Computed values

Formula, Symmetry, Method, Result
La3SrTe4(201) surface, Cmmm, r2SCAN+rVV10, surface energy per unit area 0.6 J/m^2
CuInMgTe3, Cc, HSE06, volume per atom 32 Å3/atom